Simulation summary

wurtzite GaN (P63mc), Fe on Ga's site next to Ge on Ga's site, charge 0, spin 2, about C1 symmetry, nucleus: Ga with 4 N at 1.94 to 1.95 Å, 3.22 Å from the atom with the most spin by DD-PBE0 on HSE06 geometries (remark: the isotropic part lacks core polarization) → isotropic ⁶⁹Ga hyperfine coupling a 7.01 MHz, axial ⁶⁹Ga hyperfine coupling b (A∥ = a + 2b) 0.57 MHz